DFT results

Crystal, Space group, Case, Theory, Result
SrPuO2(SeO3)2, "P-1, no. 2", -, r²SCAN+U, mean Sr Bader volume 16.8 Å3; mean Pu Bader volume 14.4 Å3; mean Se Bader volume 17.5 Å3; mean O Bader volume 16.5 Å3
NaOsF6, Fm-3m, -, r2SCAN, ΔE to next VB (same spin) 0.01 eV
La2Pd3Al9, "Cmcm, no. 63", -, r2SCAN, per-atom electron population of the occupied La(5d) states 2.7; band center ε_5d − EF of occupied La states -2.78 eV; per-atom electron population of the occupied La(4f) states 0.1; band center ε_4f − EF of occupied La states -2.38 eV; per-atom electron population of the occupied Pd(4d) states 9.2; band center ε_4d − EF of occupied Pd states -4.60 eV
PtAu2Sb6, P-31m, -, r²SCAN+rVV10, E_f -0.10 eV per atom
LiGe2O2(AsO4), C2/c, -, r²SCAN + SOC, spin-orbit-induced spin splitting in the valence band 0.00 meV; coefficient α of the SOC-induced valence-band spin splitting 0.00 eV Å; conduction-band spin splitting 0.00 meV; spin-splitting coefficient α for conduction electrons 0.00 eV Å
BiGaCl, "P-1, no. 2", -, r²SCAN+rVV10, E_f -0.58 eV per atom
VNi2Ir2, "C2/m, no. 12", -, r2SCAN, orbital-resolved DOS at EF for V 3d (eV⁻¹ per V atom) 1.50; orbital-resolved DOS at EF for Ni 3d (eV⁻¹ per Ni atom) 1.15; orbital-resolved DOS at EF for Ir 5d (eV⁻¹ per Ir atom) 1.00
TlPO3 (thallium metaphosphate), "P-421c, no. 114", -, r2SCAN, V/N 16.1 Å^3/atom
ScRu2Ga, "P4/mmm, no. 123", -, r2SCAN, per-atom electron population of the occupied Sc(3d) states 1.8; band center ε_3d − EF of occupied Sc states -1.81 eV; per-atom electron population of the occupied Ru(4d) states 7.5; band center ε_4d − EF of occupied Ru states -1.81 eV; per-atom electron population of the occupied Ga(4s) states 1.1; band center ε_4s − EF of occupied Ga states -7.00 eV
Ti5Al2Sn, I4/mmm, -, r2SCAN, real part of the dielectric function at 633 nm -1.4; imaginary relative permittivity (2nk) at 633 nm 17
Mg6AgSn, "P-6m2, no. 187", -, r2SCAN, E_f -0.10 eV per atom
Sr3CrTi2O9, "C2/m, no. 12", -, r²SCAN+U, m*_DOS (electrons) 2.0 m₀; conduction band effective density of states Nc at 300 K 7.2e+19 cm^-3; spacing of the two lowest conduction bands in the spin channel of the CBM 1.24 eV; valence-band hole effective mass 4.2 m₀; valence-band density-of-states effective mass 5.6 m₀; effective valence band density of states (300 K) 3.3e+20 cm^-3
CaSn, I4/mmm, -, r2SCAN, spectral reflectance R(λ) at 450 nm 46 %; spectral reflectance R(λ) at 550 nm 51 %; spectral reflectance R(λ) at 633 nm 55 %; spectral reflectance R(λ) at 650 nm 56 %
CoSnAs, "Pmn21, no. 31", -, r2SCAN, minimum cobalt–arsenic bond distance d_min 2.32 Å; minimum cobalt–tin bond distance d_min 2.60 Å
K3Mg2AsO6, "C2/m, no. 12", -, HSE06, calculated bandgap energy 4.88 eV
Eu(CH3ON)2(HCO2)3, "C2, no. 5", -, r2SCAN, ΔE_hull 128 meV atom⁻¹; atomization energy per atom 4.73 eV per atom; mass per unit volume 2.43 g/cm³
ScPdAuSn, "F-43m, no. 216", 197Au Mössbauer parameters, r2SCAN, electric quadrupole splitting at the gold nucleus 0.00 mm/s
CSO3ClF3, "P21/c, no. 14", -, r²SCAN + SOC, spin-orbit-induced spin splitting in the valence band 0.00 meV; coefficient α of the SOC-induced valence-band spin splitting 0.00 eV Å; conduction-band spin splitting 0.00 meV; spin-splitting coefficient α for conduction electrons 0.00 eV Å
Bi2IrSe4Cl, "C2/m, no. 12", -, r²SCAN + SOC, spin-orbit-induced spin splitting in the valence band 0.00 meV; coefficient α of the SOC-induced valence-band spin splitting 0.00 eV Å; conduction-band spin splitting 0.00 meV; spin-splitting coefficient α for conduction electrons 0.00 eV Å
BaCaZnBi2, "Cmc21, no. 36", -, GW (G₀W₀@HSE06), calculated bandgap energy 0.57 eV
AgFeV2O7, "P-1, no. 2", -, r²SCAN+U, elastic constant C45 6.2 GPa; elastic constant C46 -5.0 GPa; elastic constant C56 10.7 GPa
CaMg3Pt2, "C2/m, no. 12", -, r2SCAN, minimum magnesium–platinum bond distance d_min 2.54 Å; minimum calcium–platinum bond distance d_min 3.25 Å
ordered KBr0.2Cl0.8, "R-3m, no. 166", -, r²SCAN+rVV10, mean K Bader volume 21.4 Å3; mean Br Bader volume 45.9 Å3; mean Cl Bader volume 39.6 Å3
LaY11, "P6/mmm, no. 191", -, r2SCAN, electric field gradient (EFG) Vzz at lanthanum nuclei 12.3 ×10²¹ V/m²; quadrupole asymmetry parameter for lanthanum 0.27; La NQCC (absolute value) 61.1 MHz; highest ν_NQR(La) 13.0 MHz